formula & space group & system & theory & remark & superconducting transition temperature from anisotropic Eliashberg theory in r2SCAN, including any correction for spin-orbit coupling [K] \\
\hline
ZrTi3N4 & Cmmm & spin-orbit: if heavy & anisotropic Eliashberg theory in r2SCAN & - & 13.3 \\
CdRh4Y & F-43m & spin-orbit: if heavy & anisotropic Eliashberg theory in r2SCAN & - & 3.2 \\
antiperovskite InSc3B & - & spin-orbit: if heavy & anisotropic Eliashberg theory in r2SCAN & - & 3.9 \\
Ru2B3 & P6_3/mmc & spin-orbit: if heavy & anisotropic Eliashberg theory in r2SCAN & - & 0.0 \\
In2Nb2N & P6_3/mmc & spin-orbit: if heavy & anisotropic Eliashberg theory in r2SCAN & - & 11.7 \\
Sc4O3 & Cmmm & spin-orbit: if heavy & anisotropic Eliashberg theory in r2SCAN & - & 8.9 \\
InLa2H & P4/nmm & spin-orbit: if heavy & anisotropic Eliashberg theory in r2SCAN & relaxed again to a volume 9% larger than its try's & 0.0 \\
LiCu5AgBe3 & P4mm & spin-orbit: if heavy & anisotropic Eliashberg theory in r2SCAN & - & 0.0 \\
RuTcTi2 & Fm-3m & spin-orbit: if heavy & anisotropic Eliashberg theory in r2SCAN & - & 0.0 \\
Ti7N8 & Fm-3m & spin-orbit: if heavy & anisotropic Eliashberg theory in r2SCAN & - & 5.0 \\
Sc5S4Cl2 & P-3m1 & spin-orbit: if heavy & anisotropic Eliashberg theory in r2SCAN & - & 10.0 \\
MgZn2-type Tc2Sc & - & spin-orbit: if heavy & anisotropic Eliashberg theory in r2SCAN & - & 19.8 \\